Computed values

LuBa2PO6 (space group Fm-3m, #225) by DFT-PBEsol -> volume 12 Å³/atom
Ru4V3Zr (space group P4/mmm, #123) by OFR2 -> computed band gap 0.0 eV
CuAuHg2 (space group P4/mmm, #123) by rev-vdW-DF2 -> volume 18 Å³/atom
monoclinic arsenic telluride by DFT (LDA) -> lowest q = 0 optical phonon frequency ν_opt (minus sign if imaginary) 47.10 cm⁻¹